Computed values

| compound | space group | theory | remark | result |
|---|---|---|---|---|
| triclinic ordered Cr4Al0.5In0.5 | P-1 | SCAN | not the ground state; doubtful: it includes the strain energy of another functional's geometry | enthalpy of formation 0.10 eV atom⁻¹ |
| rhombohedral Hf2PSe2 | R-3m | r2SCAN+D3(BJ) | - | cell volume per atom 21.8 Å³ per atom |
| Ga2AlBi3 | Pmm2 | r2SCAN | without LO-TO splitting | highest optical phonon frequency at Γ 291 1/cm |
| HfZrN | P3m1 | PET-OMat-S (machine-learned potential) | without LO-TO splitting | highest optical phonon frequency at Γ 478 1/cm |